DFT results

NbNi4 (001) in Imma, thickness t = 18.3 Å by HSE12 => calculated band-gap energy 0.00 eV
Fe13Co3 in P4/mmm by DFT-LDA => calculated band-gap energy 0.00 eV
Co5Pd in P4/mmm by r2SCAN+SOC => calculated band-gap energy 0.00 eV
InBiTe2 in R3m by HISS => calculated band-gap energy 0.50 eV
Ni3Pt5Pd6Al2 in C2 by HSEsol => calculated band-gap energy 0.00 eV
La3In2Ge, thin film exposing the (10-10) face, approximately 9 Å thick, indexed in the ordered unit cell, with Al on the outermost In sites by AM05 => calculated band-gap energy 0.00 eV
Hf2ZrS2Se4 in C2/m, atomically thin sheet, N = 2 layers by rVV10 => calculated band-gap energy 0.63 eV
YRu2CP in Cmcm by DFT-LDA => calculated band-gap energy 0.00 eV
Pt3TeS4Se in R3, atomically thin sheet, 1 monolayer by HSE06+D3 => calculated band-gap energy 2.21 eV
PdSnS4 in P-1 by rev-vdW-DF2 => calculated band-gap energy 0.42 eV
cuprite Cu2O (311), thickness t = 6.4 Å by HSE => calculated band-gap energy 1.84 eV; vs measured: bulk Cu2O (cuprite, Pn-3m): band gap 2.0 eV
NbW3Mo6 in P21/m by HSE12s => calculated band-gap energy 0.00 eV
hexagonal La2O2S (11-20), thickness t = 6.0 Å by GGA-PBEsol => calculated band-gap energy 2.27 eV
Cs3Rb3Bi2 in P3m1, (11-20) surface, 16.1 Å film by N12 => calculated band-gap energy 0.00 eV
BaAg2SiSe2Te2 in C2, (100) surface, 14.7 Å film by HSE (remark: doubtful: the cells may differ in a second way, such as a distortion that only some of them made, so their differences needn't come from the stated change) => calculated band-gap energy 1.94 eV
ZrSe2Br2 in P-1, sheet, 2 layers by HSEsol => calculated band-gap energy 2.14 eV
SrAg2Al2 in I4/mmm by HISS => calculated band-gap energy 0.00 eV
Li2BaAs2 (100) in I4/mmm, thickness t = 13.5 Å by MS2 => calculated band-gap energy 0.69 eV
Ba2CuP2O8, thin film exposing the (001) face, thickness ≈ 13 Å, S substituted for the outermost O by HISS => calculated band-gap energy 2.05 eV
ordered Zn0.25Mg0.75S in Fmm2 by DFT-LDA (remark: doubtful: the result may owe much to the strain of another method's geometry) => calculated band-gap energy 2.81 eV
InGa3PSb3 in P1, (010) surface, 10.7 Å film by HSE => calculated band-gap energy 1.11 eV
ordered Ta0.5Nb0.5P2 in P1 by optB88-vdW => calculated band-gap energy 0.00 eV
tetragonal SrZrO3 in I4/mcm by RS-DDH => calculated band-gap energy 5.69 eV
ScNbCo2 (110) in P4/mmm, thickness t = 6.4 Å by PBEsol+SOC => calculated band-gap energy 0.00 eV